compound; space group; method; spin moment of Mo [μB]
Mo5Ge3; P6_3/mcm, No. 193; DFT (PBEsol); 0.00